Calculated properties

Pd3Ag (Pm-3m) was studied in r2SCAN + SOC, where its magnetization due to electron spin equals 0.10 T.
Cr2TiO5 (C2/c) was studied in r2SCAN+U, where its average Bader charge of Cr equals 1.88 e, its average Bader charge of Ti equals 2.39 e and its average Bader charge of O equals -1.23 e.
Within r²SCAN, Co3Cu2Ga8 (Cmmm) is found to have a Ga 4p PDOS per atom integrated over occupied states of 2.2 and an occupied Ga 4p band centre relative to E_F of -4.02 eV.
Within r²SCAN, FeCoB (Pnma) (remark: metallic, and in good metals electrons carry most of the heat) is found to have a bulk modulus divided by modulus of rigidity of 1.84, a longitudinal wave velocity of 7.42 km s⁻¹, a transverse speed of sound of 4.16 km s⁻¹, a v_m of 4.63 km s⁻¹, a Debye temperature θ_D of 662 K and a minimum lattice thermal conductivity κ_min of 2.0 W/(m·K).